DFT results

With BEEF-vdW on rev-vdW-DF2 geometries, we obtain for an ordered monolayer of the phosphonic acid C18H39O3P (R-PO(OH)2 → RPO3H* + H*, R = octadecyl, H* on a surface anion) on bare monoclinic HfO2(001) (3.79 molecules per nm², 1 per cell) (remark: this kind of calculation missed its lab check; such changes were mostly too negative) a WF shift vs. uncoated substrate (flat-band vacuum-level step) of -1.49 eV. With PBEsol ΔSCF on r²SCAN+rVV10 geometries, we obtain for an O atom (in C6H20HfLaN3O2; bonded to Hf and La) of the adsorbed product of the step La-O-H* + Hf(NMe2)4 → La-O-Hf(NMe2)3* + HNMe2 (earlier: LaCp3 binds at O-H and loses Cp as CpH, then H2O replaces the grafted group's Cp with OH, releasing CpH (twice)) on α-cristobalite SiO2(101) slab with single (Q3) silanols at a coverage of 4.9 nm⁻² (0.61 nm⁻² coverage) (remark: its lab check passed, but had no case like this; the product may have lower forms) an O 1s BE (vs. E_vac of the adsorbate-free surface, one-point calibration to experiment) of 534.99 eV and an O 1s binding energy shift relative to the substrate peak of -2.95 eV. With LAK ΔSCF on r²SCAN geometries, we obtain for an O atom (neighbours Ga at 1.84 Å (which has 4 O), In at 2.17 Å (6 O), In at 2.22 Å (6 O)) in amorphous multicomponent oxide with In, Ga and Zn cations in a mole ratio of 2:2:1 (no defects, quench #3) (remark: not checked against measurements; a learned potential made the glass) a ΔEB(O 1s) with respect to the pristine-film O average of -0.16 eV. With LAK on r²SCAN geometries, we obtain for an In atom (neighbours O at 2.07, 2.11, 2.15, 2.15 and 2.29 Å; H at 2.01 Å; nearest metal Ga at 3.00 Å; 2.01 Å from the defect) at an O vacancy holding one H (charge 0; as H on metal; the missing O was bonded to 2 In, 1 Ga and 1 Zn; nearest metals Zn at 1.6 Å, In at 2.1 Å, In at 2.7 Å, Ga at 3.2 Å and Zn at 3.5 Å) in low-density amorphous InGaZnO4 (5.53 g/cm³) (remark: not checked against measurements; a learned potential made the glass; the isotropic part lacks core polarization; this form is never the stable one in HSE06) a ¹¹⁵In hyperfine tensor average (Axx + Ayy + Azz)/3 of 275 MHz, a smallest-magnitude eigenvalue of the In-115 hyperfine matrix of 253 MHz, a principal value of A(¹¹⁵In) with the second-largest magnitude of 255 MHz and a strongest principal hyperfine coupling to the indium-115 nucleus of 316 MHz.